Calculated properties

We ran r2SCAN+rVV10 on Ba₄RhAsBr₂ (#10) and found that its average electron effective mass is 0.59 m0.

When SrNiF₄ (#14) is calculated with r2SCAN+U, the hole eff. mass (b direction) is 6.3 m0.

We ran r2SCAN+rVV10 on Tl3RhO3 (P21/m) and found that its average Bader volume per Tl atom is 26.1 Å^3, its average Bader volume per Rh atom is 12.2 Å^3 and its average Bader volume per O atom is 11.2 Å^3.

We ran r2SCAN on ScTiGe₄ (#38) and found that its ε_2^inter(0.5 eV) is 63, its ε_2^inter(0.75 eV) is 36, its ε_2^inter(1 eV) is 45, its ε_2^inter(1.25 eV) is 35, its ε_2^inter(1.5 eV) is 30 and its ε_2^inter(2 eV) is 24.

We ran r2SCAN shifted to the HSE06 gap+SOC on Rb2Ca2UO6 (C2/m) and found that its E_onset (direct absorption, α = 1/μm) is 4.24 eV, its calculated E_onset − E_g is 0.36 eV, its E_onset (direct absorption, α = 10/μm) is 5.42 eV, its direct optical absorption coefficient α at λ = 589 nm is 0.00 per μm and its limiting efficiency of a 0.5-micrometre-thick solar cell based on the direct absorption spectrum is 0.0 %.

When NiCr₅S₈ (#2) is calculated with r2SCAN (remark: metallic, and in good metals electrons carry most of the heat), the Pugh ratio (K/G) is 1.63, the longitudinal sound velocity v_L is 6.11 km s⁻¹, the shear-wave speed c_s is 3.54 km s⁻¹, the Debye-averaged speed of sound is 3.93 km s⁻¹, the Debye temperature T_D is 458 K and the minimum lattice thermal conductivity is 1.1 W/(m K).

We ran r2SCAN on FeRhIrAl (#216) and found that its Fermi-level density of states g(E_F) in the presence of SOC is 0.53 per eV per atom and its cohesion energy calculated with SO coupling is 5.63 eV per atom.

We ran r2SCAN+U shifted to the HSE06 gap on NiCr2PaO8 (I-4m2) and found that its calculated E_onset − E_g is 0.42 eV, its E_onset (direct absorption, α = 10/μm) is 2.72 eV, its direct optical absorption coefficient α at λ = 589 nm is 0.097 per μm and its limiting efficiency of a 0.5-micrometre-thick solar cell based on the direct absorption spectrum is 13.8 %.

We ran r2SCAN+U+rVV10 on Rb2Cu2MnCl6 (C2/m) and found that its Cl 3p electron count per atom (filled states) is 5.7 and its VBM-referenced center of mass of the occupied Cl 3p partial DOS is -3.70 eV.

We ran r2SCAN on Nb6NiRu5 (C2/m) and found that its formation enthalpy is -0.2 eV per atom.

When Mg2Rh3Ga (P-3m1) is calculated with r2SCAN, the formation enthalpy is -0.7 eV per atom.

When AgTi₃Te₆ (#148) is calculated with r2SCAN+rVV10, the formation enthalpy is -0.7 eV per atom.

When Sc₆MgIr₅ (#71) is calculated with r2SCAN, the ε_2^inter(3 eV) is 8.9 and the ε_2^inter(5 eV) is 15.

We ran r2SCAN on Ba2SrO3 (Fddd) and found that its closest Sr–O contact distance is 2.63 Å and its closest Ba–O contact distance is 2.67 Å.

We ran r2SCAN on rubidium difluorophosphate (#62) and found that its hole eff. mass (b direction) is 7.9 m0 and its effective mass of holes in the c direction is 15 m0.

We ran r2SCAN on RuIrGaAl (#47) and found that its Ru 4d electron count per atom (filled states) is 7.6, its occupied Ru 4d band center relative to the Fermi level is -2.06 eV, its Ir 5d electron count per atom (filled states) is 8.1, its occupied Ir 5d band center relative to the Fermi level is -3.07 eV, its Ga 4s electron count per atom (filled states) is 0.9 and its occupied Ga 4s band center relative to the Fermi level is -7.87 eV.

We ran r2SCAN on GdNi₄B (#191) and found that its average Bader volume per Gd atom is 15.7 Å^3, its average Bader volume per Ni atom is 12.5 Å^3 and its average Bader volume per B atom is 7.7 Å^3.

When CsNa₂PSe₄ (#121) is calculated with r2SCAN+rVV10, the closest P–Se contact distance is 2.21 Å, the closest Na–Se contact distance is 2.91 Å and the closest Cs–Se contact distance is 3.62 Å.

We ran r2SCAN on Sr₃Pd₃Al₂ (#62) and found that its (ρλ)_max (worst transport axis) is 57.0 ×10⁻¹⁶ Ω m².

When Ni3(PO4)2 (P-1) is calculated with r2SCAN+U, the G is 42.5 GPa, the Young's modulus is 111 GPa, the Poisson's ratio (μ) is 0.31, the mass density is 4.28 g/cc, the K is 92.1 GPa and the universal anisotropy index (5G_V/G_R + K_V/K_R − 6) is 2.5.

When CaLaIrCu (Amm2) is calculated with r2SCAN, the reflectance trough wavelength is 420 nm and the R_min at the reflectivity dip is 40 %.

We ran r2SCAN+rVV10 on Li₂AcPuSe₄ (#10) and found that its average electron effective mass is 10.00 m0.

We ran r2SCAN on VW₄Cr₃ (#123) and found that its real part of the dielectric constant at a wavelength of 633 nm is 5.5 and its imaginary relative permittivity (2nk) at 633 nm is 29.

When Ca₁₂MgPd₅ (#71) is calculated with r2SCAN, the Pd–Pd nearest-neighbor distance is 2.79 Å, the closest Ca–Pd contact distance is 2.85 Å and the closest Ca–Mg contact distance is 3.52 Å.

When CaPd₄SnP₂ (#123) is calculated with r2SCAN, the electric field gradient (EFG) V_zz at calcium nuclei is -1.57 ×10²¹ V/m², the EFG asymmetry parameter η at the Ca site is 0.00, the magnitude of e²qQ/h at the Ca site is 1.55 MHz, the highest-frequency Ca NQR line is 0.332 MHz, the electric field gradient (EFG) V_zz at tin nuclei is 1.87 ×10²¹ V/m² and the EFG asymmetry parameter η at the Sn site is 0.00.

When K2MoO3S (C2/m) is calculated with r2SCAN, the S 3p electron count per atom (filled states) is 4.8 and the VBM-referenced center of mass of the occupied S 3p partial DOS is -1.00 eV.

We ran r2SCAN on CaSc₂Au₂ (#127) and found that its formation enthalpy is -0.7 eV per atom.

We ran r2SCAN on Sc₃IrZn (#63) and found that its Bader partial charge averaged over Sc sites is 1.33 e, its Bader partial charge averaged over Ir sites is -2.81 e and its Bader partial charge averaged over Zn sites is -1.18 e.

When Ag₂Ga₁₃ (#166) is calculated with r2SCAN, the formation enthalpy is 0.1 eV per atom.

We ran r2SCAN+rVV10 on K₂MgSn₂S₆ (#12) and found that its E(VB) − E(VB−1) is 0.04 eV.

When KTb(SeO₄)₂ (#147) is calculated with r2SCAN, the electron effective mass in the ab plane is 0.58 m0 and the electron m* (∥ c) is 0.68 m0.

When Y₁₀Ge₃Sb₃ (#189) is calculated with r2SCAN, the avg. Im ε_inter for λ from 800 to 2500 nm is 18.